Calculated properties

GaAs (space group F-43m), interstitial F at the Ga core of the 30° Shockley partial, Burgers vector 1/6⟨112⟩, line along ⟨110⟩, glide plane (111), core structure: glide set, with its core atoms paired along the line, one defect per 16.0 Å of line by dielectric-dependent r²SCAN hybrid on r²SCAN geometries (remark: the same calculation in r2SCAN missed its lab check in Si; includes the potential of a charged line, which depends on the cell) -> binding energy to the dislocation (positive if they attract, Fermi level at mid-gap, charge +1 at the core and -1 in the bulk) 1.73 eV
germanium (space group Fd$\bar{3}$m, No. 227), Lomer edge dislocation with an N interstitial, Burgers vector 1/2⟨110⟩, line along ⟨110⟩, glide plane (001), core structure: 5/7 ring, one defect per 16.1 Å of line by HSE06 on r²SCAN geometries (remark: the same calculation in r2SCAN missed its lab check in Si; may be much too strong, as the cell's other dislocations add to the shear; an electronic state is unsure; the crystal between the cell's cores is strongly sheared) -> binding energy to the dislocation (positive if they attract, Fermi level 0.05 eV above the valence band) 1.46 eV, binding energy to the dislocation (positive if they attract, Fermi level 0.14 eV above the valence band) 1.46 eV
elemental silicon (space group Fd$\bar{3}$m, No. 227), As interstitial at the 30° Shockley partial dislocation, Burgers vector 1/6⟨112⟩, line along ⟨110⟩, glide plane (111), core structure: glide set, with its core atoms paired along the line, one defect per 15.4 Å of line by dielectric-dependent r²SCAN hybrid on r²SCAN geometries (remark: the same calculation in r2SCAN missed its lab check) -> binding energy to the dislocation (positive if they attract, charge 0) 2.13 eV
columbium (space group Im$\bar{3}$m, No. 229), substitutional Si (Nb site) at the mixed-character 1/2⟨111⟩ dislocation with 71° between line and Burgers vector, dislocation with b = 1/2⟨111⟩ lying along ⟨111⟩ in the (110) slip plane, defect–image distance 8.5 Å along the line by PBEsol (remark: the same calculation in r2SCAN missed its lab check in other metals) -> binding energy to the dislocation (positive if they attract) 0.74 eV
gold (space group Fm$\bar{3}$m, No. 225), substitutional Ni on the Au site at the 1/2⟨110⟩ edge dislocation, dislocation with b = 1/2⟨110⟩ lying along ⟨112⟩ in the (111) slip plane, defect–image distance 10.0 Å along the line by r²SCAN on PBEsol geometries (remark: this method missed its lab check in other metals) -> binding energy to the dislocation (positive if they attract) 0.11 eV
indium monophosphide (space group F$\bar{4}$3m, No. 216), In on P's site at the In core of the 30° Shockley partial, Burgers vector 1/6⟨112⟩, line along ⟨110⟩, glide plane (111), core structure: glide set, with its core atoms paired along the line, one defect per 16.7 Å of line by HSE06 on r²SCAN geometries (remark: the same calculation in r2SCAN missed its lab check in Si) -> binding energy to the dislocation (positive if they attract, charge 0) 1.29 eV
aluminium arsenide (space group F$\bar{4}$3m, No. 216), Mn on Al's site at the As core of the perfect 60° dislocation, Burgers vector 1/2⟨110⟩, line along ⟨110⟩, glide plane (111), core structure: glide set, with a 5/7 ring and a single period, one defect per 16.1 Å of line by dielectric-dependent r²SCAN hybrid on r²SCAN geometries (remark: the same calculation in r2SCAN missed its lab check in Si; includes the potential of a charged line, which depends on the cell) -> binding energy to the dislocation (positive if they attract, Fermi level at mid-gap, charge +1 at the core and -1 in the bulk) 0.39 eV
Al (space group Fm-3m), Mn on Al's site at the 1/2⟨110⟩ 60° dislocation, Burgers vector 1/2⟨110⟩, line along ⟨110⟩, glide plane (111), one defect per 8.5 Å of line by PBEsol (remark: the same calculation in r2SCAN missed its lab check) -> binding energy to the dislocation (positive if they attract) 0.24 eV
GaP (space group F-43m), interstitial Li at the Ga core of the 90° Shockley partial, Burgers vector 1/6⟨112⟩, line along ⟨110⟩, glide plane (111), core structure: glide set, with the double-period reconstruction, one defect per 15.4 Å of line by HSE06 on r²SCAN geometries (remark: the same calculation in r2SCAN missed its lab check in Si; includes the potential of a charged line, which depends on the cell) -> binding energy to the dislocation (positive if they attract, Fermi level 0.75 eV above the valence band) 0.68 eV, binding energy to the dislocation (positive if they attract, Fermi level 1.72 eV above the valence band) 0.68 eV
aluminium antimonide (space group F$\bar{4}$3m, No. 216), Sb-site Si in the core of the 30° Sb-core Shockley partial, Burgers vector 1/6⟨112⟩, line along ⟨110⟩, glide plane (111), core structure: glide set, with its core atoms paired along the line, one defect per 17.5 Å of line by r2SCAN (remark: this method missed its lab check in Si; includes the potential of a charged line, which depends on the cell) -> binding energy to the dislocation (positive if they attract, charge -1) 0.37 eV
gallium(III) antimonide (space group F$\bar{4}$3m, No. 216), Sb-site C in the core of the 30° Sb-core Shockley partial, Burgers vector 1/6⟨112⟩, line along ⟨110⟩, glide plane (111), core structure: glide set, with its core atoms paired along the line, one defect per 17.3 Å of line by r2SCAN (remark: this method missed its lab check in Si; includes the potential of a charged line, which depends on the cell) -> binding energy to the dislocation (positive if they attract, Fermi level 0.09 eV above the valence band) 0.62 eV, binding energy to the dislocation (positive if they attract, Fermi level 0.36 eV above the valence band) 0.62 eV
GaN (space group P63mc), interstitial O at the perfect basal screw dislocation, Burgers vector 1/3⟨11-20⟩, line along ⟨11-20⟩, core structure: shuffle set, in the middle of a six-membered ring, one defect per 12.7 Å of line by r2SCAN (remark: this method missed its lab check in Si; the core shifts or is rebuilt, so it depends on the defects' spacing) -> binding energy to the dislocation (positive if they attract, Fermi level 0.16 eV above the valence band) 2.80 eV, binding energy to the dislocation (positive if they attract, Fermi level 2.15 eV above the valence band) 3.78 eV
molybdenum (space group Im$\bar{3}$m, No. 229), substitutional Bi (Mo site) at the mixed-character 1/2⟨111⟩ dislocation with 71° between line and Burgers vector, dislocation with b = 1/2⟨111⟩ lying along ⟨111⟩ in the (110) slip plane, defect–image distance 8.1 Å along the line by PBEsol (remark: the same calculation in r2SCAN missed its lab check in other metals) -> binding energy to the dislocation (positive if they attract) 1.50 eV
elemental tantalum (space group Im$\bar{3}$m, No. 229), Ta in an interstitial site at the mixed dislocation with b = (1/2)⟨111⟩ and a 71° angle between line and Burgers vector, dislocation with b = 1/2⟨111⟩ lying along ⟨111⟩ in the (110) slip plane, defect–image distance 8.5 Å along the line by r²SCAN on PBEsol geometries (remark: this method missed its lab check; may not be converged with the cell's size) -> binding energy to the dislocation (positive if they attract) 3.89 eV
boron monoarsenide (space group F$\bar{4}$3m, No. 216), Be_i at the As-terminated core of the 30° Shockley partial, Burgers vector 1/6⟨112⟩, line along ⟨110⟩, glide plane (111), core structure: glide set, with its core atoms paired along the line, one defect per 13.5 Å of line by HSE06 on r²SCAN geometries (remark: the same calculation in r2SCAN missed its lab check in Si) -> binding energy to the dislocation (positive if they attract, Fermi level 0.12 eV above the valence band) 0.60 eV, binding energy to the dislocation (positive if they attract, Fermi level 1.16 eV above the valence band) 2.93 eV
carborundum (space group P6$_{3}$mc, No. 186), substitutional Al on the Si site at the Si-core 90° Shockley partial in the basal plane, 4H polytype, Burgers vector 1/3⟨1-100⟩, line along ⟨11-20⟩, glide plane (0001), core structure: glide set, with the single-period reconstruction, one defect per 12.3 Å of line by r2SCAN (remark: this method missed its lab check in Si) -> binding energy to the dislocation (positive if they attract, charge -1) 0.45 eV
AlN (space group P63mc), Sn on Al's site at the threading edge (a-type) dislocation, Burgers vector 1/3⟨11-20⟩, line along [0001], glide plane (1-100), core structure: 4 ring, one defect per 10.0 Å of line by HSE06 on r²SCAN geometries (remark: the same calculation in r2SCAN missed its lab check in Si; the clean core has a lower form, which was corrected for; the core shifts or is rebuilt, so it depends on the defects' spacing) -> binding energy to the dislocation (positive if they attract, Fermi level at mid-gap, charge -1 at the core and +1 in the bulk) 1.55 eV, binding energy to the dislocation (positive if they attract, charge +1) 1.51 eV, binding energy to the dislocation (positive if they attract, charge -1) 4.97 eV
boron monophosphide (space group F$\bar{4}$3m, No. 216), P-site Ge in the core of the 30° P-core Shockley partial, Burgers vector 1/6⟨112⟩, line along ⟨110⟩, glide plane (111), core structure: glide set, with its core atoms paired along the line, one defect per 12.8 Å of line by r2SCAN (remark: this method missed its lab check in Si; includes the potential of a charged line, which depends on the cell) -> binding energy to the dislocation (positive if they attract, Fermi level 0.15 eV above the valence band) 0.92 eV, binding energy to the dislocation (positive if they attract, Fermi level 1.15 eV above the valence band) 0.92 eV
elemental rhodium (space group Fm$\bar{3}$m, No. 225), substitutional P on the Rh site at the 1/2⟨110⟩ edge dislocation, dislocation with b = 1/2⟨110⟩ lying along ⟨112⟩ in the (111) slip plane, defect–image distance 9.3 Å along the line by r²SCAN on PBEsol geometries (remark: this method missed its lab check in other metals) -> binding energy to the dislocation (positive if they attract) 0.98 eV
carbon (space group Fd$\bar{3}$m, No. 227), substitutional S on the C site at the 30° Shockley partial dislocation, Burgers vector 1/6⟨112⟩, line along ⟨110⟩, glide plane (111), core structure: glide set, with its core atoms paired along the line, one defect per 10.1 Å of line by HSE06 on r²SCAN geometries (remark: the same calculation in r2SCAN missed its lab check in Si) -> binding energy to the dislocation (positive if they attract, Fermi level 0.07 eV above the valence band) 1.22 eV, binding energy to the dislocation (positive if they attract, Fermi level 5.13 eV above the valence band) 5.34 eV
cadmium(II) telluride (space group F$\bar{4}$3m, No. 216), substitutional Sn on the Cd site at the Te-core 30° Shockley partial, b = 1/6⟨112⟩, ξ ∥ ⟨110⟩, slip plane (111), lowest-energy core configuration found, one defect every 18.5 Å along the line by HSE06 on r²SCAN geometries (remark: the same calculation in r2SCAN missed its lab check in Si) -> binding energy to the dislocation (positive if they attract, charge 0) 0.42 eV
Ru (space group P63/mmc), Sb on Ru's site at the basal ⟨a⟩ edge dislocation, Burgers vector 1/3⟨11-20⟩, line along ⟨1-100⟩, glide plane (0001), one defect per 9.3 Å of line by r²SCAN on PBEsol geometries (remark: this method missed its lab check in other metals) -> binding energy to the dislocation (positive if they attract) 2.12 eV
zirconium (space group P6$_{3}$/mmc, No. 194), Mn_Zr at an edge ⟨a⟩ dislocation with a prismatic glide plane, slip vector 1/3⟨11-20⟩, slip plane (1$\bar{1}$00), dislocation line parallel to [0001], linear defect density 1 per 10.2 Å by RPBE on PBEsol geometries (remark: the same calculation in r2SCAN missed its lab check in other metals) -> binding energy to the dislocation (positive if they attract) 0.46 eV